| formula | space group | theory | remark | energy of mixing from Pb4Cd3S3Se4 and Pb4Cd3Te3Se4 in the Cm structure [meV/atom] |
|---|---|---|---|---|
| Pb₄Cd₃Te₂SSe₄ | Cm, monoclinic | r²SCAN | doubtful: the cell and its end members may not have kept one structure | 5.987 |
| Pb₄Cd₃TeS₂Se₄ | Cm, monoclinic | PBEsol | doubtful: the cell and its end members may not have kept one structure | 0.689 |